{"compound": "hexagonal Ta2N", "space_group": "P-31m", "system": "under uniaxial strain of -1.2% in the [0001] direction", "method": "DFT (PBE)", "unit-cell edge length a [angstrom]": 5.337, "lattice parameter c [angstrom]": 4.902, "density [g/cm³]": 15.49, "mean distance to the closest neighbouring atom [angstrom]": 2.154, "minimum distance from Ta to its nearest neighbors [angstrom]": 2.150, "longest Ta–neighbour distance in the first coordination sphere [angstrom]": 2.169, "experimental value": "unstrained Ta2N (P63/mmc): density 15.6 g/cm³ (300 K, bulk material); unstrained Ta2N (β, P-31m): a = 5.285, c = 4.919 Å"}
{"compound": "rhombohedral AlScO3", "space_group": "R3m", "system": "under uniaxial strain of +2% in the [11-20] direction", "method": "DFT (PBEsol)", "calculated E_g [eV]": 4.1}
{"compound": "hexagonal ReMoTe4", "space_group": "P-6m2", "method": "DFT (PBE)", "density of states N(E) averaged over approximately E_F ± 0.2 eV [states/eV per atom]": 0.554, "spin polarisation in the vicinity of the Fermi level [%]": 28.10, "maximum spin magnetic moment on a single atom [Bohr magnetons]": 0.442}
{"compound": "tetragonal Sn7Ir5", "space_group": "I4mm", "system": "(001) biaxial strain, ε = -4.5%", "method": "r2SCAN meta-GGA", "cell volume per atom [A^3/atom]": 19}
{"compound": "tetragonal TiHfSr2O6", "space_group": "P4/mbm", "method": "rSCAN", "remark": "doubtful", "orientationally averaged effective hole mass (harmonic average) [m0]": 1.713}
{"compound": "WC-type CrC", "system": "(0001) biaxial strain, ε = -3%", "method": "MACE-MPA-0 (machine-learned potential)", "lowest zone-center optical phonon frequency (negative if imaginary) [cm-1]": 448.9}
{"compound": "hexagonal Nb5P6", "space_group": "P6_3/mcm", "system": "+1.5% (0001) biaxial strain, out-of-plane dimension fixed", "method": "DFT (PBEsol)", "density of states N(E) averaged over approximately E_F ± 0.4 eV [states/eV per atom]": 0.470, "energy difference ΔE with respect to the unstrained lattice [meV atom⁻¹]": 6.700, "⟨σ_∥⟩ (tension positive) [GPa]": 4.372}
{"compound": "SiC", "space_group": "Cm", "system": "+0.8% uniaxial strain along [010]", "method": "DFT-LDA", "calculated E_g [eV]": 0.0, "experimental value": "unstrained SiC (hexagonal, P63mc): band gap 3.26 eV"}
{"compound": "monoclinic ZrSi5Ge6", "space_group": "Cm", "method": "SevenNet-l3i5 (machine-learned potential)", "remark": "without LO-TO splitting", "maximum zone-center phonon frequency (no LO-TO splitting) [cm-1]": 396}
{"compound": "trigonal AlBN2", "space_group": "P3m1", "system": "under 4 GPa pressure", "method": "r2SCAN+rVV10", "calculated E_g [eV]": 0.4}
{"compound": "TiO2-II", "system": "under uniaxial strain of -0.8% in the [001] direction", "method": "LAK", "remark": "doubtful", "conduction-band effective mass [m0]": 1.59, "experimental value": "unstrained TiO2 (anatase, I41/amd): electron mass 1 m_e (approximate)"}
{"compound": "ZrGeN2", "space_group": "P4/mmm", "method": "MACE-MPA-0 (machine-learned potential)", "lowest zone-center optical phonon frequency (negative if imaginary) [cm-1]": -313.4}